At the r²SCAN level, Dy<sub>2</sub>Er<sub>3</sub>S<sub>7</sub> in C2/m shows a shear modulus of 45 GPa and an E of 114 GPa.

At the r²SCAN level, GaAl<sub>2</sub>Sb<sub>3</sub> in Cc shows a shear modulus of 33 GPa and an E of 83 GPa.

At the r²SCAN level, Sc7NbW12O48 in P1 shows a shear modulus of 25 GPa and an E of 61 GPa.

As measured, BaAl2Si2O8 (celsian, C2/c) has a Young's modulus of 100 GPa (ceramic). At the r²SCAN level, alpha-hexacelsian (BaAl<sub>2</sub>Si<sub>2</sub>O<sub>8</sub>) shows a shear modulus of 38 GPa and an E of 100 GPa.

According to r²SCAN, LiNi<sub>2</sub>Ru<sub>2</sub>CuSi<sub>2</sub> in P-4m2 has a shear modulus of 101 GPa and an E of 261 GPa.

According to DFT-LDA, ordered Hf<sub>0.5</sub>Zr<sub>0.5</sub>N in R-3m has a shear modulus of 172 GPa and an E of 432 GPa.

According to r²SCAN, La2MgNiO6 in R-3 has a shear modulus of 76 GPa and an E of 198 GPa.

According to r2SCAN+rVV10, Zr<sub>3</sub>Cu<sub>4</sub>Ge<sub>6</sub> in I4/mmm has a shear modulus of 77 GPa and an E of 194 GPa.